Simulation summary

Calculations on Pa2CuSi3 [P-6m2] with PBEsol yield an αK_T (PBEsol, 300 K) of 3.37 MPa/K.
With PBEsol, we obtain for orthorhombic PdGe an αK_T (PBEsol, 300 K) of 5.05 MPa/K.
With PBEsol, we obtain for Cu5ZnAl3 [P-62m] an αK_T (PBEsol, 300 K) of 6.49 MPa/K.
Calculations on hexagonal ZrMoC$_2$ [P6$_3$/mmc, no. 194] with PBEsol yield an αK_T (PBEsol, 300 K) of 3.85 MPa/K.
Calculations on tetragonal CaPdH$_2$ [P4/mmm, no. 123] with PBEsol yield an αK_T (PBEsol, 300 K) of 2.99 MPa/K.
Calculations on hexagonal Nb$_4$SnB$_2$S [P$\bar{6}$m2, no. 187] with PBEsol yield an αK_T (PBEsol, 300 K) of 3.38 MPa/K.
Calculations on CuZn [Pnma] with PBEsol yield an αK_T (PBEsol, 300 K) of 6.93 MPa/K.
Calculations on orthorhombic BeB$_2$ [Cmcm, no. 63] with PBEsol yield an αK_T (PBEsol, 300 K) of 2.49 MPa/K.
With PBEsol, we obtain for MgHfH4 [R-3m] an αK_T (PBEsol, 300 K) of 2.91 MPa/K.